Calculated properties

We ran rev-vdW-DF2 on cyclo[CH(SiCl)CHCHCHCH]* -> (Cp)* + SiCl* on Si-terminated NiSi2(111) and found that its Si-C distance in the transition state (breaking bond) is 2.15 Å, its magnitude of the transition state's imaginary frequency (rigid slab) is 90 cm-1, its net Bader charge on the adsorbate in the transition state is -0.20 e and its zero-point correction to the forward barrier is -0.04 eV.